| Formula | Symmetry | Case | experiment | Theory | Remark | Result |
|---|---|---|---|---|---|---|
| Cs2CoCl4F2 | I4/mmm, No. 139 | - | - | DFT-PBEsol | doubtful: the cell and its end members may not have kept one structure | energy of mixing from Cs2CoF6 and Cs2CoCl6 in the Fm-3m structure 24.20 meV/atom |
| NiPt3Si8 | Pm-3m, No. 221 | - | - | DFT-r2SCAN | - | energy of formation -0.39 eV per atom |
| ordered In0.25Ga0.5Al0.25P | C2/m, No. 12 | fixed InGa2AlAs4 cell | - | MACE-MPA-0 (machine-learned potential) | without LO-TO splitting | top optical phonon 230 cm⁻¹ |
| SrGa6 | P4/mmm, No. 123 | - | - | DFT-HSE06 | - | volume 21.2 Å³ per atom |
| RbMgTeI | P3m1, No. 156 | - | - | PET-OMAD-S (machine-learned potential) | - | lowest optical phonon at the zone centre (negative if imaginary) 36.55 cm⁻¹; mean lattice thermal conductivity at 300 K 0.665 W/(m K); lattice thermal conductivity across the c axis at 300 K 0.677 W/(m K); lattice thermal conductivity along the c axis at 300 K 0.641 W/(m K); mean lattice thermal conductivity at 300 K with a single isotope of each element 0.668 W/(m K) |
| ordered In0.5Al0.5P | P3m1, No. 156 | uniaxial strain ∥ [0001]: -2.25%, transverse dimensions constant | In0.5Al0.5P (alloy, F-43m): smallest direct gap 2.61 eV (film, 6e+17 carriers per cm³, p-type cladding layer in laser structure, photoreflectance) | QSGW | - | computed band gap 2.52 eV |
| Li3PS3 | R3m, No. 160 | - | - | DFT-PBEsol | - | lowest optical phonon at the zone centre (negative if imaginary) 126.2 cm⁻¹ |
| CoCu7 | Fm-3m, No. 225 | - | - | PET-OMat-S (machine-learned potential) | not the ground state | lowest optical phonon at the zone centre (negative if imaginary) 118.2 cm⁻¹ |